Simulation summary

With r2SCAN, an upper bound, we obtain for CdBeSe₂ (I4̄2d, No. 122) a depth of the polar well of 0.0 meV per atom and a barrier to reversing the polarisation of 0.0 meV per atom.
With r2SCAN, an upper bound, we obtain for MgZn₄S₅ (Cmc2₁, No. 36) a depth of the polar well of 152.5 meV per atom and a barrier to reversing the polarisation of 152.5 meV per atom.